Crystal	Symmetry	Case	Theory	Remark	Relative reduction in κ_ph (300 K) [%]	Added lattice thermal resistivity Δ(1/κ_L) at 300 K [m K/kW]
3C-SiC	F-43m	Ta on Si's site, charge +1, no free-carrier scattering, 1e20 defects/cm³	PBEsol (partly with r2SCAN force constants) + T-matrix and Boltzmann transport	the same calculation in r2SCAN missed its lab check on dopants that give free carriers; the defect's scattering is probably a little low; from a small supercell, whose images affect the defect strongly	68	4.5